With rev-vdW-DF2, we obtain for SiHI2 adsorbed on Ru/Si-terminated CsCl-type RuSi(110) precovered with 6.2 CO per nm² (supercell area of 0.97 nm²) a shortest bond from adsorbate I to surface Ru of 2.88 Å, a shortest bond from adsorbate Si to surface Ru of 2.38 Å, a longest I-Si bond length within the adsorbate of 2.58 Å and a Si-H bond length within the adsorbate of 1.50 Å.